Calculated properties

formula; symmetry; system; functional; remark; result
Cu₆La₂Sr; -; film, in (101̄0) orientation,, ~13 Å thick ({11-20} of the parent hexagonal lattice), outermost Cu replaced by Ni; DFT-HSE06; -; E_vac − E_F 3.16 eV
ilmenite magnesium titanate; -; Cr(Ti), 1 out of 8; r²SCAN+rVV10; -; "total spin magnetic moment of the cell 2 μB; largest atomic spin magnetic moment 1.727 μB"
Ca2Pd2Cu; Immm; neutral Pd-on-Cu antisite, 30-atom cell; r²SCAN+SOC; -; DOS within ~0.4 eV of E_F 0.349 states/eV per atom
As₂NaPtRb; C2/c, No. 15; Liᵢ×, pure-element reservoirs, 30-atom supercell; DFT (LDA); doubtful: it includes the strain energy of another functional's geometry; formation enthalpy 0.31 eV
CuAg3N4C4O4; P-1; -; HSE06+D3(BJ); -; median photon energy hν for optical transitions 6.549 eV
AuBaSbTe₃; P2₁/m, No. 11; -; HSEsol; -; computed E_gap 0.69 eV
Co₄Ir₂MoTa; Amm2, No. 38; -; PBEsol+DMFT; -; "largest local d moment surviving at long times in the paramagnet 0.333 μB; largest equal-time local magnetic moment of any d shell 1.772 μB"
AlAs₂Ga₅Sb₄; Cm, No. 8; Va(Sb)× (site 4 of 4), pure-element reservoirs, 36-atom supercell; DFT-PBEsol; doubtful; formation enthalpy 2.22 eV
CoPdY₄; C2/c, No. 15; -; DFT (LDA); doubtful: it includes the strain energy of another functional's geometry; E_form -0.33 eV per atom
rock-salt americium phosphide; -; -; DFT-PBEsol; doubtful; DOS within ~0.2 eV of E_F 1.584 states/eV per atom
Cu₂Ga₄NiSr; R3̄m, No. 166; -; BEEF-vdW; -; DOS within ~0.2 eV of E_F 0.356 states/eV per atom
Li2BrI; I-42d; (110) surface, 8.6 Å film; DFT-HSE06; -; computed E_gap 5.60 eV
C₂Mo₅N₆Ta₆V; Cm, No. 8; distant dopant pair; DFT-r2SCAN; -; DOS within ~0.4 eV of E_F 0.419 states/eV per atom
I₃K₂Rb; Immm, No. 71; Ba(K), 1 out of 10; rMS-RPBEl; doubtful: it includes the strain energy of another functional's geometry; energy of substitution 1.33 eV
Mg₃O₈Sn₂Zn; Imm2, No. 44; Va(Mg)× (6-fold site), pure-element reservoirs, 28-atom supercell; DFT-r2SCAN; -; formation enthalpy 8.98 eV
NaLi2LaP2; P-3m1; -; MS1; doubtful: it includes the strain energy of another functional's geometry; E_form -1.02 eV per atom
CdO₅Zn₄; I4̄, No. 82; (100) surface plane, 7.3 Å thick film; HSE03; doubtful: it includes the strain energy of another functional's geometry; surface energy σ 1.46 J/m2
CoRu₂Sc₃; C2/m, No. 12; Mo(Ru), 1 out of 8; DFT-r2SCAN; -; energy of substitution 2.26 eV
CaGa₅Sc₄; P4/mmm, No. 123; (101) surface plane, 9.9 Å thick film; DFT (LDA); -; computed E_gap 0.00 eV
Al₂MoTi; Imm2, No. 44; -; PET-OMat-S (machine-learned potential); -; bulk modulus K 139 GPa
GeSi₂Sn₂; C2/m, No. 12; -; DFT-PBEsol; -; E_form 0.09 eV per atom
Ag₈Rh; I4/mmm, No. 139; (001) surface plane, 4.1 Å thick film; DFT-HSE06; doubtful: it includes the strain energy of another functional's geometry; surface energy σ 0.98 J/m2
C₂GaGeTa₄; P6̄m2, No. 187; (112̄0) surface plane, 6.3 Å thick film; DFT-HSE06; -; DOS within ~0.2 eV of E_F 0.333 states/eV per atom
MgBi2; C2/m; (001) surface, 8.6 Å film; DFT-r2SCAN; doubtful; DOS within ~0.2 eV of E_F 0.441 states/eV per atom
I₄ORbV; C2/m, No. 12; -; PBEsol+DMFT; -; "largest local d moment surviving at long times in the paramagnet 1.363 μB; largest equal-time local magnetic moment of any d shell 2.006 μB; quasiparticle mass enhancement factor m*/m_b 1.375"
I₆Li₂Te; R3̄, No. 148; freestanding sheet, 2-layer-thick film; LDA (VWN); -; computed direct gap E_g,dir 2.164 eV
Ag₂AuIn₄; P1̄, No. 2; -; DFT-r2SCAN; -; "a 4.423 Å; lattice parameter b 5.762 Å; lattice parameter c 6.846 Å; crystal density 9.202 g/cc; average nearest-neighbor distance ⟨d_NN⟩ 2.810 Å; average distance between Ag and its 10 nearest neighbours 2.927 Å"
AuNb₃; Pm3̄n, No. 223; W(Nb), 1 out of 24; PET-OMAD-S (machine-learned potential); -; energy of substitution 0.67 eV
C₅Sc₈; C2/m, No. 12; -; DFT (LDA); -; DOS within ~0.4 eV of E_F 0.665 states/eV per atom
Li2MnTeO6; C2; -; DFT-r2SCAN; -; E_form -1.78 eV per atom
BaCoGa₄; Pmma, No. 51; Va(Ga)× (7-fold site), 24-atom supercell; DFT-HSE06; -; DOS within ~0.4 eV of E_F 0.399 states/eV per atom
Ni₂RhRu; I4̄m2, No. 119; -; PET-OMat-S (machine-learned potential); -; atomic volume 12.3 Å^3/atom